1. Sr3Te2S (I4/mmm): r2SCAN+rVV10 shifted to the HSE06 gap static index of refraction (electronic only) 2.26, clamped-ion dielectric permittivity ε(∞) 5.12, RI at 589 nm 2.41, zero-frequency electronic birefringence Δn(0) 0.006, birefringence at 589 nm 0.017, photon energy hν at the 1 per micron onset of direct absorption 3.02 eV
2. Na3AcSb2Se6 (C2/m): r2SCAN+rVV10 shifted to the HSE06 gap static index of refraction (electronic only) 2.97, clamped-ion dielectric permittivity ε(∞) 8.83, RI at 589 nm 3.53, zero-frequency electronic birefringence Δn(0) 0.222, birefringence at 589 nm 0.386, photon energy hν at the 1 per micron onset of direct absorption 2.40 eV
3. Y(SeO4)F (C2/m): r2SCAN shifted to the HSE06 gap static index of refraction (electronic only) 1.67, clamped-ion dielectric permittivity ε(∞) 2.79, RI at 589 nm 1.69, zero-frequency electronic birefringence Δn(0) 0.055, birefringence at 589 nm 0.058, Abbe number Vd 58
4. C11H9F3N2O3 (P-1): r2SCAN+rVV10 shifted to the HSE06 gap static index of refraction (electronic only) 1.70, clamped-ion dielectric permittivity ε(∞) 2.89, RI at 589 nm 1.75, zero-frequency electronic birefringence Δn(0) 0.293, birefringence at 589 nm 0.356, Abbe number Vd 18